DFT results

crystal & system & method & remark & BE(C 1s) − BE(C 1s of C bonded to H, 2 C and Hf in gaseous HfCp(NMe2)3) [eV] \\
\hline
am-HfO2 with a surface OH concentration of 6.7 per nm² & C atom (in C7H11HfN; bonded to H, 2 C and Hf; one of 5 alike) of the adsorbed product of the step O-H* + O-Hf(C5H5)(NMe2)2* → (O)2Hf(C5H5)(NMe2)* + HNMe2 (earlier: HfCp(NMe2)3 binds at O-H and loses NMe2 as HNMe2), adsorbed at a surface density of 0.84 × 10¹⁴ per cm² & HSE06 ΔSCF on r2SCAN+rVV10 geometries & not checked against measurements; one small patch, and a learned potential made the glass; the product may have lower forms & -0.74 \\